Relaxed structures from a DFT study of Nb on Si's site at the Si core of the basal 90° Shockley partial in SiC (P63mc)

They can include metastable forms and reference structures, such as a clean host or a free molecule. Learned potentials proposed many of the starting structures, and made any amorphous part.

The defect in the dipole's cell (C448NbSi447, net moment 1 μB), relaxed in r2SCAN:
896
Lattice="19.5527 -20.1928 -1.5565 17.7566 20.1928 1.5522 0 0 12.3107" pbc="T T T"
Si 8.975 -2.385 -0.184
C 8.89 -5.501 -0.063
C 17.575 -17.966 -0.017
Si 19.367 -17.343 -0.011
C 19.452 -15.451 -0.012
Si 15.937 -14.795 -0.015
Si 21.242 -14.826 -0.012
C 15.969 -12.905 -0.013
C 21.282 -12.924 -0.013
Si 14.207 -12.27 -0.014
Si 19.511 -12.29 -0.012
Si 24.852 -12.313 -0.019
C 14.205 -10.398 -0.013
C 19.52 -10.398 -0.011
C 24.865 -10.402 -0.013
Si 12.43 -9.785 -0.016
Si 17.742 -9.766 -0.011
Si 23.083 -9.759 -0.011
Si 28.433 -9.764 -0.015
C 12.412 -7.913 -0.019
C 17.72 -7.873 -0.009
C 23.075 -7.85 -0.007
C 28.441 -7.834 -0.009
Si 8.883 -7.35 -0.036
Si 14.172 -7.28 -0.012
Si 19.49 -7.242 -0.007
Si 24.856 -7.204 -0.006
Si 30.232 -7.206 -0.016
C 14.131 -5.404 -0.007
C 19.437 -5.353 -0.003
C 24.828 -5.294 0
C 30.257 -5.285 -0.019
Si 10.645 -4.885 -0.019
Si 5.408 -4.811 -0.022
Si 15.876 -4.748 -0.003
Si 21.203 -4.708 -0.003
Si 32.081 -4.693 -0.013
Si 26.616 -4.63 0.021
C 10.653 -3.054 -0.007
C 5.49 -2.925 -0.019
C 15.776 -2.857 0.006
C 21.091 -2.814 -0.001
C 32.164 -2.791 -0.018
Si 13.991 -2.253 0.007
Si 3.789 -2.238 0.01
Si 19.273 -2.2 0.003
Si 24.662 -2.115 0.022
Si 30.381 -2.11 -0.03
C 13.788 -0.366 0.031
C 19.068 -0.314 0.008
C 24.365 -0.258 -0.015
C 36.008 -0.304 -0.008
C 26.566 -2.7 0.062
C 4.053 -0.346 0.07
Si 5.932 0.243 0.122
Si 11.994 0.229 0.073
Si 9.408 0.205 1.203
C 8.072 -3.026 1.363
C 8.969 2.095 1.414
C 20.229 -17.981 1.531
C 22.118 -15.468 1.528
C 16.801 -15.435 1.523
Si 23.919 -14.853 1.522
Si 18.581 -14.81 1.525
C 13.325 -12.881 1.525
C 18.621 -12.914 1.526
C 23.952 -12.942 1.522
Si 16.855 -12.282 1.525
Si 22.177 -12.298 1.526
C 11.55 -10.404 1.525
C 16.859 -10.399 1.526
C 22.19 -10.398 1.528
C 27.539 -10.411 1.523
Si 9.773 -9.802 1.521
Si 15.085 -9.774 1.526
Si 20.408 -9.764 1.529
Si 25.759 -9.759 1.526
C 9.765 -7.939 1.51
C 15.063 -7.892 1.526
C 20.39 -7.865 1.532
C 25.761 -7.837 1.532
Si 11.53 -7.322 1.525
Si 16.825 -7.256 1.53
Si 22.166 -7.229 1.533
Si 27.546 -7.192 1.534
C 6.256 -5.454 1.515
C 11.509 -5.461 1.53
C 16.774 -5.371 1.535
C 22.119 -5.336 1.536
C 27.551 -5.27 1.544
Si 8.029 -4.875 1.457
Si 13.243 -4.785 1.531
Si 18.529 -4.726 1.536
Si 23.891 -4.681 1.538
Si 29.373 -4.65 1.531
C 2.888 -2.871 1.541
C 13.169 -2.895 1.544
C 18.416 -2.834 1.541
C 23.781 -2.789 1.542
C 29.429 -2.736 1.527
Si 6.372 -2.357 1.526
Si 11.398 -2.31 1.528
Si 16.614 -2.217 1.546
Si 21.948 -2.176 1.541
Si 33.116 -2.175 1.525
C 1.343 -0.318 1.549
C 21.718 -0.295 1.541
C 33.367 -0.283 1.506
Si 19.915 0.326 1.546
Si 35.163 0.334 1.526
Si 29.874 0.422 1.48
C 19.736 2.219 1.547
C 30.057 2.304 1.535
Si 5.181 2.795 1.544
Si 10.755 2.757 1.517
Si 16.159 2.82 1.549
Si 21.482 2.861 1.547
Si 31.85 2.895 1.532
C 5.248 4.696 1.535
C 10.689 4.659 1.532
C 16.071 4.712 1.545
C 21.402 4.748 1.547
C 31.916 4.781 1.536
Si 7.056 5.306 1.509
Si 12.471 5.315 1.541
Si 17.841 5.354 1.545
Si 23.151 5.403 1.549
Si 28.435 5.481 1.54
C 7.077 7.227 1.527
C 12.444 7.226 1.542
C 17.799 7.25 1.544
C 23.121 7.284 1.545
C 28.43 7.339 1.539
Si 10.655 7.852 1.538
Si 16.014 7.869 1.544
Si 21.343 7.887 1.544
Si 26.651 7.924 1.543
C 10.658 9.771 1.542
C 16.007 9.764 1.544
C 21.329 9.766 1.542
C 26.644 9.783 1.535
Si 14.229 10.401 1.544
Si 19.558 10.396 1.543
Si 24.867 10.387 1.538
C 14.251 12.308 1.546
C 19.571 12.287 1.544
C 24.866 12.254 1.534
Si 16.04 12.928 1.546
Si 21.346 12.9 1.541
C 16.094 14.823 1.548
C 21.388 14.781 1.542
Si 17.891 15.449 1.548
Si 27.613 -2.118 1.579
C 11.157 -0.42 1.594
C 16.398 -0.331 1.563
Si 3.151 0.302 1.567
Si 14.576 0.285 1.586
Nb 25.61 0.535 1.563
C 3.352 2.193 1.55
C 14.386 2.178 1.553
C 24.931 2.461 1.562
Si 26.686 3.034 1.575
C 26.678 4.876 1.559
C 18.003 17.346 1.554
Si 16.254 17.993 1.55
C 27.918 -0.207 1.675
C 6.745 -0.522 1.758
C 8.278 -0.526 2.472
Si 8.809 -2.356 2.906
Si 8.883 -7.337 3.044
C 8.879 -5.477 3.02
Si 10.618 -4.829 3.05
C 30.764 -0.24 2.981
Si 32.536 0.36 3.034
Si 7.942 2.718 2.972
C 7.955 4.64 3.027
C 17.567 -17.966 3.06
Si 19.362 -17.343 3.066
C 19.449 -15.45 3.065
Si 15.946 -14.784 3.063
Si 21.239 -14.825 3.065
C 15.975 -12.899 3.065
C 21.28 -12.923 3.064
Si 14.208 -12.275 3.065
Si 19.509 -12.29 3.065
Si 24.854 -12.315 3.058
C 14.207 -10.403 3.065
C 19.519 -10.399 3.067
C 24.866 -10.403 3.065
Si 12.433 -9.79 3.063
Si 17.741 -9.767 3.067
Si 23.083 -9.761 3.067
Si 28.432 -9.763 3.064
C 12.419 -7.923 3.059
C 17.719 -7.875 3.069
C 23.074 -7.851 3.071
C 28.441 -7.833 3.073
Si 14.174 -7.281 3.063
Si 19.489 -7.243 3.071
Si 24.856 -7.206 3.071
Si 30.232 -7.205 3.073
C 14.134 -5.405 3.066
C 19.435 -5.354 3.075
C 24.827 -5.297 3.076
C 30.256 -5.284 3.079
Si 5.409 -4.817 3.064
Si 15.876 -4.745 3.074
Si 21.201 -4.711 3.076
Si 32.082 -4.695 3.071
Si 26.614 -4.63 3.077
C 5.495 -2.939 3.073
C 10.576 -2.935 3.058
C 15.773 -2.853 3.082
C 21.085 -2.818 3.079
C 32.169 -2.797 3.073
C 26.559 -2.697 3.077
Si 3.784 -2.248 3.08
Si 13.982 -2.247 3.088
Si 19.269 -2.2 3.081
Si 24.655 -2.133 3.073
Si 30.393 -2.109 3.062
C 13.703 -0.365 3.143
C 3.972 -0.35 3.109
C 19.057 -0.315 3.078
C 24.361 -0.289 3.108
C 36.003 -0.303 3.074
Si 5.766 0.24 3.146
Si 0.504 0.32 3.093
Si 17.256 0.31 3.09
Si 22.571 0.348 3.066
C 6.068 2.13 3.067
C 11.665 2.12 3.088
C 17.076 2.204 3.086
C 22.362 2.243 3.09
C 32.696 2.254 3.066
C 27.508 2.384 3.134
Si 2.486 2.829 3.092
Si 13.457 2.782 3.092
Si 18.832 2.841 3.083
Si 24.073 2.933 3.119
Si 34.477 2.868 3.07
Si 29.267 3.003 3.082
C 13.379 4.68 3.082
C 18.745 4.729 3.083
C 24.031 4.807 3.105
C 29.295 4.854 3.075
Si 9.76 5.278 3.066
Si 15.16 5.334 3.084
Si 20.504 5.372 3.084
Si 31.068 5.438 3.077
Si 25.782 5.453 3.101
C 9.758 7.207 3.076
C 15.123 7.238 3.083
C 20.465 7.262 3.083
C 25.771 7.317 3.085
Si 7.978 7.86 3.07
Si 13.334 7.859 3.083
Si 18.684 7.877 3.082
Si 23.993 7.907 3.083
Si 29.311 7.927 3.08
C 13.332 9.766 3.083
C 18.672 9.765 3.082
C 23.983 9.773 3.078
Si 11.553 10.418 3.081
Si 16.899 10.398 3.083
Si 22.211 10.392 3.08
C 11.567 12.343 3.085
C 16.918 12.297 3.084
C 22.216 12.272 3.08
Si 13.366 12.95 3.084
Si 18.699 12.918 3.083
Si 23.99 12.871 3.073
C 18.752 14.808 3.086
C 13.41 14.851 3.085
Si 20.538 15.428 3.084
Si 15.221 15.466 3.086
C 15.326 17.364 3.087
Si 18.91 17.979 3.093
Si 11.824 0.22 3.189
Si 27.821 0.563 3.454
Si 8.34 0.214 4.294
C 8.058 -3.005 4.496
Si 29.949 0.534 4.463
C 8.797 2.081 4.503
C 20.225 -17.98 4.604
Si 22.034 -17.361 4.609
C 22.117 -15.466 4.602
C 16.801 -15.436 4.602
Si 23.918 -14.852 4.596
Si 18.581 -14.811 4.605
C 13.322 -12.888 4.603
C 18.621 -12.915 4.605
C 23.952 -12.941 4.597
Si 16.856 -12.282 4.605
Si 22.177 -12.298 4.602
C 11.55 -10.407 4.601
C 16.859 -10.398 4.606
C 22.189 -10.398 4.605
C 27.538 -10.413 4.6
Si 9.774 -9.804 4.596
Si 15.085 -9.773 4.604
Si 20.408 -9.764 4.606
Si 25.76 -9.759 4.604
C 9.766 -7.941 4.582
C 15.062 -7.89 4.604
C 20.391 -7.864 4.609
C 25.76 -7.836 4.61
Si 11.529 -7.319 4.589
Si 16.824 -7.255 4.608
Si 22.167 -7.229 4.611
Si 27.542 -7.184 4.613
C 6.257 -5.46 4.597
C 11.508 -5.455 4.583
C 16.773 -5.371 4.612
C 22.121 -5.334 4.615
C 27.532 -5.25 4.624
Si 8.021 -4.866 4.556
Si 13.249 -4.796 4.605
Si 18.527 -4.726 4.614
Si 23.898 -4.684 4.619
Si 29.334 -4.608 4.608
C 2.89 -2.865 4.62
C 13.184 -2.916 4.616
C 18.414 -2.834 4.619
C 23.799 -2.793 4.626
C 29.33 -2.632 4.602
Si 11.417 -2.363 4.628
Si 6.376 -2.298 4.609
Si 16.615 -2.216 4.622
Si 21.948 -2.175 4.617
Si 33.12 -2.175 4.603
C 1.358 -0.318 4.64
C 16.411 -0.331 4.628
C 21.688 -0.294 4.598
C 33.343 -0.282 4.591
Si 14.601 0.287 4.644
Si 19.895 0.325 4.613
Si 35.149 0.336 4.608
Si 25.091 0.364 4.647
C 3.366 2.187 4.634
C 14.402 2.18 4.626
C 19.723 2.219 4.623
C 24.953 2.278 4.646
C 30.125 2.384 4.606
Si 10.686 2.684 4.6
Si 5.201 2.781 4.628
Si 16.166 2.823 4.624
Si 21.466 2.862 4.623
Si 31.881 2.933 4.609
C 10.656 4.618 4.611
C 5.255 4.685 4.615
C 16.075 4.713 4.622
C 21.395 4.75 4.624
C 26.66 4.838 4.64
C 31.935 4.806 4.613
Si 7.063 5.292 4.588
Si 12.454 5.294 4.618
Si 17.843 5.355 4.622
Si 23.139 5.421 4.628
Si 28.423 5.451 4.626
C 7.08 7.22 4.605
C 12.436 7.214 4.619
C 17.801 7.251 4.622
C 23.114 7.295 4.623
C 28.425 7.319 4.619
Si 10.653 7.853 4.615
Si 16.015 7.869 4.621
Si 21.339 7.892 4.622
Si 26.651 7.92 4.622
C 10.657 9.771 4.619
C 16.007 9.765 4.621
C 21.327 9.769 4.62
C 26.644 9.779 4.613
Si 14.23 10.403 4.621
Si 19.556 10.397 4.621
Si 24.868 10.388 4.616
C 14.251 12.311 4.622
C 19.57 12.287 4.622
C 24.867 12.258 4.611
Si 16.04 12.93 4.623
Si 21.345 12.899 4.62
C 16.094 14.824 4.624
C 21.388 14.78 4.621
Si 17.891 15.45 4.625
C 18.002 17.349 4.631
Si 16.251 17.994 4.628
Si 27.372 -2.071 4.672
C 6.594 -0.402 4.688
Si 3.178 0.297 4.666
Si 26.655 2.978 4.673
C 11.028 -0.533 4.838
C 26.876 -0.241 4.816
C 9.485 -0.554 5.514
Si 8.975 -2.385 5.971
C 17.573 -17.966 6.137
Si 19.366 -17.344 6.144
C 19.452 -15.451 6.143
Si 15.938 -14.795 6.141
Si 21.241 -14.826 6.143
C 15.969 -12.905 6.142
C 21.282 -12.924 6.142
Si 14.206 -12.273 6.141
Si 19.511 -12.29 6.143
Si 24.852 -12.313 6.136
C 14.205 -10.4 6.141
C 19.52 -10.398 6.145
C 24.864 -10.403 6.142
Si 12.43 -9.786 6.139
Si 17.742 -9.766 6.144
Si 23.082 -9.76 6.145
Si 28.433 -9.765 6.139
C 12.412 -7.913 6.135
C 17.72 -7.874 6.146
C 23.074 -7.85 6.149
C 28.442 -7.837 6.145
Si 8.883 -7.35 6.119
Si 14.172 -7.28 6.143
Si 19.489 -7.242 6.149
Si 30.233 -7.209 6.137
C 8.89 -5.501 6.092
C 14.131 -5.404 6.148
C 30.259 -5.291 6.132
Si 10.645 -4.885 6.137
Si 5.408 -4.811 6.134
Si 32.079 -4.691 6.142
C 10.654 -3.054 6.148
C 5.49 -2.925 6.136
C 32.16 -2.786 6.135
Si 30.373 -2.112 6.122
C 36 -0.304 6.145
C 30.645 -0.219 6.064
Si 22.484 0.346 6.149
Si 32.492 0.37 6.115
C 11.692 2.121 6.144
C 32.692 2.255 6.146
Si 7.954 2.722 6.091
C 7.958 4.644 6.126
Si 9.76 5.281 6.146
Si 7.978 7.86 6.147
Si 24.857 -7.207 6.151
C 19.435 -5.353 6.153
C 24.828 -5.298 6.16
Si 15.876 -4.747 6.152
Si 21.2 -4.709 6.154
Si 26.615 -4.629 6.185
C 15.777 -2.856 6.161
C 21.084 -2.814 6.157
C 26.558 -2.697 6.241
Si 13.992 -2.253 6.162
Si 3.789 -2.238 6.165
Si 19.267 -2.198 6.159
Si 24.634 -2.125 6.184
C 13.79 -0.365 6.187
C 4.054 -0.346 6.226
C 19.056 -0.313 6.164
C 24.226 -0.271 6.153
Si 11.995 0.229 6.229
Si 0.493 0.322 6.164
Si 17.245 0.31 6.173
C 6.099 2.139 6.184
C 17.071 2.203 6.167
C 22.344 2.244 6.161
C 27.51 2.359 6.212
Si 13.469 2.794 6.156
Si 18.828 2.839 6.165
Si 24.059 2.935 6.161
Si 29.262 2.948 6.166
Si 34.476 2.867 6.152
C 13.384 4.687 6.158
C 18.743 4.728 6.163
C 24.026 4.806 6.158
C 29.292 4.821 6.161
Si 15.163 5.337 6.159
Si 20.502 5.372 6.163
Si 25.778 5.449 6.173
Si 31.062 5.426 6.155
C 9.759 7.209 6.153
C 15.125 7.239 6.159
C 20.463 7.262 6.161
C 25.768 7.315 6.161
Si 13.335 7.858 6.157
Si 18.684 7.877 6.161
Si 23.992 7.908 6.161
Si 29.31 7.924 6.156
C 13.334 9.764 6.158
C 18.672 9.765 6.16
C 23.983 9.774 6.156
Si 11.555 10.413 6.158
Si 16.898 10.398 6.161
Si 22.21 10.392 6.158
C 11.573 12.332 6.161
C 16.918 12.297 6.162
C 22.216 12.271 6.157
Si 13.368 12.948 6.162
Si 18.699 12.919 6.161
Si 23.991 12.868 6.152
C 13.414 14.849 6.164
C 18.752 14.809 6.163
Si 20.538 15.43 6.162
Si 15.222 15.466 6.164
C 15.328 17.365 6.165
Si 18.911 17.979 6.173
Si 5.932 0.243 6.278
Si 27.164 0.543 6.511
Si 9.408 0.205 7.358
C 8.072 -3.026 7.518
Si 8.029 -4.875 7.612
Si 25.079 0.536 7.581
C 8.969 2.095 7.569
C 20.228 -17.981 7.686
C 22.118 -15.468 7.684
C 16.804 -15.434 7.679
Si 23.919 -14.853 7.677
Si 18.583 -14.81 7.68
C 13.326 -12.88 7.68
C 18.622 -12.914 7.681
C 23.952 -12.942 7.677
Si 16.856 -12.281 7.68
Si 22.177 -12.298 7.681
C 11.55 -10.405 7.678
C 16.859 -10.398 7.681
C 22.19 -10.398 7.683
C 27.54 -10.413 7.678
Si 9.773 -9.802 7.676
Si 15.085 -9.774 7.68
Si 20.407 -9.764 7.684
Si 25.76 -9.76 7.682
C 9.765 -7.938 7.665
C 15.063 -7.891 7.681
C 20.39 -7.865 7.687
C 25.762 -7.839 7.688
Si 11.53 -7.321 7.68
Si 16.825 -7.256 7.685
Si 22.166 -7.229 7.688
Si 27.549 -7.195 7.689
C 6.256 -5.454 7.67
C 11.51 -5.461 7.685
C 16.773 -5.371 7.69
C 22.117 -5.335 7.693
C 27.557 -5.278 7.698
Si 13.243 -4.785 7.686
Si 18.528 -4.726 7.693
Si 23.89 -4.683 7.697
Si 29.384 -4.661 7.686
C 2.887 -2.87 7.696
C 13.169 -2.895 7.7
C 18.415 -2.832 7.7
C 23.772 -2.79 7.705
C 29.455 -2.764 7.684
Si 6.372 -2.357 7.681
Si 11.398 -2.31 7.683
Si 16.614 -2.216 7.704
Si 21.937 -2.177 7.701
Si 33.113 -2.174 7.68
Si 27.66 -2.104 7.741
C 11.158 -0.42 7.75
C 1.341 -0.317 7.703
C 16.399 -0.33 7.723
C 21.689 -0.295 7.706
C 33.347 -0.28 7.654
Si 3.15 0.302 7.721
Si 14.576 0.285 7.744
Si 19.897 0.326 7.708
Si 35.153 0.336 7.677
Si 29.937 0.391 7.667
C 3.351 2.193 7.705
C 14.386 2.178 7.709
C 19.726 2.219 7.704
C 30.083 2.286 7.7
C 24.909 2.39 7.707
Si 5.181 2.795 7.699
Si 10.755 2.757 7.672
Si 16.159 2.82 7.706
Si 21.469 2.864 7.702
Si 31.856 2.894 7.692
Si 26.655 3.001 7.737
C 5.248 4.696 7.691
C 10.689 4.659 7.687
C 16.071 4.711 7.701
C 21.397 4.75 7.703
C 31.92 4.78 7.693
C 26.663 4.855 7.717
Si 7.056 5.306 7.664
Si 12.472 5.314 7.696
Si 17.841 5.354 7.702
Si 23.145 5.407 7.705
Si 28.425 5.462 7.696
C 7.077 7.227 7.682
C 12.445 7.225 7.697
C 17.799 7.25 7.7
C 23.118 7.286 7.7
C 28.426 7.327 7.693
Si 10.655 7.852 7.694
Si 16.014 7.869 7.7
Si 21.341 7.888 7.7
Si 26.65 7.922 7.697
C 10.658 9.77 7.697
C 16.007 9.764 7.699
C 21.328 9.767 7.697
C 26.644 9.782 7.69
Si 14.229 10.401 7.699
Si 19.557 10.396 7.699
Si 24.867 10.387 7.694
C 14.25 12.309 7.7
C 19.571 12.287 7.699
C 24.866 12.254 7.689
Si 16.039 12.929 7.701
Si 21.346 12.9 7.697
C 16.093 14.824 7.702
C 21.388 14.782 7.698
Si 17.89 15.45 7.703
C 18.001 17.347 7.708
Si 16.251 17.994 7.704
C 28.172 -0.251 7.823
C 6.745 -0.522 7.914
C 8.278 -0.526 8.627
Si 8.809 -2.356 9.061
Si 7.942 2.718 9.127
C 17.571 -17.965 9.218
Si 19.364 -17.342 9.222
C 19.45 -15.45 9.22
Si 15.949 -14.782 9.218
Si 21.239 -14.825 9.221
C 15.977 -12.897 9.22
C 21.281 -12.923 9.22
Si 14.21 -12.272 9.219
Si 19.51 -12.289 9.221
Si 24.854 -12.315 9.214
C 14.207 -10.4 9.219
C 19.519 -10.398 9.223
C 24.866 -10.404 9.22
Si 12.433 -9.79 9.216
Si 17.741 -9.767 9.222
Si 23.083 -9.76 9.222
Si 28.433 -9.765 9.22
C 12.419 -7.922 9.213
C 17.719 -7.874 9.224
C 23.075 -7.85 9.226
C 28.442 -7.836 9.228
Si 8.882 -7.337 9.199
Si 14.174 -7.281 9.218
Si 19.489 -7.242 9.226
Si 24.857 -7.206 9.226
Si 30.234 -7.21 9.23
C 8.879 -5.477 9.175
C 14.134 -5.405 9.221
C 19.436 -5.353 9.231
C 24.831 -5.298 9.229
C 30.262 -5.293 9.237
Si 5.408 -4.817 9.22
Si 10.618 -4.829 9.205
Si 15.875 -4.745 9.229
Si 21.201 -4.708 9.234
Si 32.086 -4.698 9.228
Si 26.62 -4.633 9.223
C 5.495 -2.939 9.228
C 10.576 -2.935 9.213
C 15.773 -2.853 9.239
C 21.085 -2.815 9.241
C 32.18 -2.803 9.231
C 26.572 -2.706 9.213
Si 3.784 -2.248 9.235
Si 13.982 -2.247 9.244
Si 19.27 -2.199 9.241
Si 24.681 -2.119 9.207
Si 30.411 -2.11 9.223
C 19.063 -0.315 9.248
C 35.998 -0.303 9.226
C 24.409 -0.235 9.167
C 30.796 -0.245 9.187
Si 0.501 0.32 9.246
Si 22.566 0.357 9.219
Si 32.547 0.36 9.212
C 6.068 2.13 9.222
C 11.665 2.12 9.244
C 17.077 2.204 9.244
C 22.357 2.246 9.242
C 32.705 2.254 9.227
Si 2.485 2.829 9.247
Si 13.457 2.782 9.248
Si 18.832 2.841 9.243
Si 34.481 2.869 9.228
Si 29.277 2.997 9.234
C 7.954 4.641 9.182
C 13.379 4.68 9.238
C 18.744 4.729 9.241
C 29.3 4.852 9.229
Si 9.76 5.277 9.221
Si 15.16 5.334 9.24
Si 20.503 5.372 9.242
Si 31.07 5.438 9.231
Si 25.779 5.458 9.248
C 9.759 7.206 9.231
C 15.123 7.238 9.239
C 20.464 7.262 9.239
C 25.768 7.321 9.239
Si 7.978 7.86 9.225
Si 13.334 7.859 9.238
Si 18.684 7.877 9.238
Si 23.992 7.909 9.238
Si 29.311 7.926 9.231
C 13.332 9.766 9.238
C 18.672 9.765 9.237
C 23.982 9.775 9.233
Si 11.553 10.417 9.236
Si 16.898 10.398 9.238
Si 22.21 10.393 9.236
C 11.568 12.341 9.239
C 16.918 12.297 9.239
C 22.216 12.273 9.235
Si 13.366 12.95 9.238
Si 18.699 12.918 9.239
Si 23.99 12.871 9.228
C 18.752 14.808 9.241
C 13.41 14.85 9.239
Si 20.538 15.428 9.239
Si 15.22 15.467 9.241
C 15.324 17.366 9.242
Si 18.909 17.979 9.248
C 13.703 -0.365 9.3
C 3.971 -0.35 9.264
Si 5.765 0.24 9.301
Si 11.824 0.22 9.345
Si 17.258 0.311 9.253
C 27.526 2.38 9.27
Si 24.07 2.933 9.254
C 24.031 4.806 9.252
Si 27.875 0.556 9.483
Si 8.34 0.213 10.449
C 9.766 -7.94 10.738
Si 11.529 -7.319 10.744
C 11.508 -5.455 10.738
Si 8.021 -4.866 10.711
C 8.058 -3.005 10.652
Si 29.924 0.543 10.682
C 8.796 2.081 10.659
Si 7.063 5.292 10.744
C 20.228 -17.98 10.76
Si 22.035 -17.361 10.765
C 22.117 -15.466 10.758
C 16.802 -15.435 10.758
Si 23.918 -14.852 10.752
Si 18.582 -14.811 10.76
C 13.326 -12.879 10.758
C 18.621 -12.915 10.76
C 23.952 -12.941 10.753
Si 16.856 -12.281 10.76
Si 22.177 -12.298 10.758
C 11.551 -10.403 10.755
C 16.859 -10.398 10.761
C 22.19 -10.398 10.761
C 27.539 -10.413 10.755
Si 9.773 -9.803 10.751
Si 15.084 -9.772 10.759
Si 20.408 -9.763 10.762
Si 25.76 -9.758 10.759
C 15.062 -7.889 10.76
C 20.392 -7.862 10.764
C 25.76 -7.836 10.765
Si 16.824 -7.255 10.763
Si 22.17 -7.226 10.766
Si 27.544 -7.185 10.766
C 6.257 -5.46 10.752
C 16.773 -5.371 10.768
C 22.127 -5.329 10.77
C 27.535 -5.252 10.775
Si 13.249 -4.796 10.76
Si 18.528 -4.727 10.771
Si 23.905 -4.673 10.767
Si 29.339 -4.61 10.762
C 2.89 -2.865 10.776
C 13.183 -2.917 10.772
C 18.414 -2.835 10.777
C 23.818 -2.771 10.765
C 29.341 -2.635 10.756
Si 11.416 -2.363 10.783
Si 6.376 -2.298 10.764
Si 16.615 -2.217 10.779
Si 21.964 -2.172 10.773
Si 33.126 -2.176 10.761
Si 27.392 -2.09 10.791
C 6.594 -0.402 10.843
C 1.357 -0.318 10.794
C 16.412 -0.332 10.787
C 21.744 -0.29 10.774
C 26.896 -0.267 10.803
C 33.362 -0.284 10.758
Si 3.178 0.297 10.821
Si 14.601 0.287 10.801
Si 19.923 0.326 10.78
Si 35.158 0.336 10.768
Si 25.146 0.383 10.762
C 3.366 2.187 10.789
C 14.402 2.18 10.782
C 19.732 2.218 10.782
C 24.966 2.289 10.776
C 30.135 2.397 10.77
Si 10.685 2.684 10.756
Si 5.201 2.781 10.783
Si 16.167 2.823 10.782
Si 21.475 2.86 10.782
Si 31.888 2.935 10.767
Si 26.659 2.999 10.785
C 10.656 4.618 10.767
C 5.255 4.685 10.771
C 16.075 4.713 10.778
C 21.399 4.749 10.78
C 31.94 4.809 10.769
C 26.663 4.853 10.784
Si 12.454 5.294 10.773
Si 17.844 5.355 10.779
Si 23.143 5.419 10.781
Si 28.427 5.462 10.773
C 7.08 7.219 10.76
C 12.437 7.214 10.774
C 17.801 7.251 10.778
C 23.116 7.294 10.777
C 28.427 7.327 10.772
Si 10.653 7.852 10.771
Si 16.015 7.869 10.777
Si 21.34 7.891 10.777
Si 26.651 7.923 10.775
C 10.658 9.771 10.774
C 16.007 9.765 10.776
C 21.327 9.769 10.775
C 26.644 9.782 10.768
Si 14.23 10.403 10.776
Si 19.556 10.397 10.776
Si 24.868 10.389 10.771
C 14.25 12.31 10.777
C 19.57 12.287 10.777
C 24.867 12.259 10.766
Si 16.039 12.93 10.778
Si 21.345 12.899 10.775
C 16.094 14.824 10.779
C 21.387 14.78 10.776
Si 17.89 15.451 10.78
C 18.001 17.349 10.786
Si 16.25 17.994 10.783
C 11.027 -0.533 10.994
C 9.484 -0.554 11.669
Si 7.953 2.722 12.246
C 30.692 -0.233 12.254
Si 0.497 0.321 12.321
Si 17.252 0.31 12.328
Si 22.583 0.351 12.332
Si 32.513 0.362 12.285
Si 27.702 0.563 12.252
C 6.098 2.139 12.339
C 11.692 2.121 12.299
C 17.075 2.203 12.323
C 22.367 2.244 12.318
C 32.695 2.253 12.306
C 27.507 2.417 12.331
Si 13.469 2.794 12.311
Si 18.834 2.839 12.321
Si 24.08 2.929 12.304
Si 34.478 2.866 12.31
Si 29.272 2.993 12.303
C 7.958 4.644 12.281
C 13.384 4.687 12.313
C 18.745 4.728 12.318
C 24.035 4.806 12.309
C 29.299 4.853 12.314
Si 9.76 5.281 12.301
Si 15.163 5.337 12.315
Si 20.505 5.371 12.319
Si 31.069 5.439 12.307
Si 25.783 5.455 12.321
C 9.759 7.209 12.308
C 15.125 7.239 12.315
C 20.465 7.261 12.316
C 25.771 7.319 12.316
Si 7.978 7.86 12.302
Si 13.335 7.858 12.312
Si 18.684 7.877 12.316
Si 23.994 7.908 12.315
Si 29.313 7.93 12.309
C 13.334 9.764 12.314
C 18.672 9.765 12.316
C 23.983 9.774 12.311
Si 11.555 10.413 12.314
Si 16.898 10.398 12.316
Si 22.21 10.392 12.313
C 11.573 12.331 12.319
C 16.918 12.297 12.317
C 22.216 12.272 12.312
Si 13.368 12.947 12.318
Si 18.699 12.918 12.316
Si 23.99 12.868 12.307
C 13.416 14.845 12.321
C 18.752 14.809 12.318
Si 20.538 15.43 12.318
Si 15.224 15.465 12.32
C 15.333 17.362 12.323
Si 18.911 17.979 12.328
